C7Si5 in Cm by GFN1-xTB (tight binding) -> average volume per atom 10.3 A^3/atom